## monoclinic Fe1 Li3 Ni1 O8 Sc3 (#5)
r2SCAN+U results
formation energy: -2.81 eV per atom

## orthorhombic N2 Sb1 Sr1 Zr4 (#63)
DFT-r2SCAN results
density: 6.21 g/cm³
energy above competing phases: 54 meV/atom
cohesive energy: 5.90 eV/atom
states at Fermi level: 0.55 per eV per atom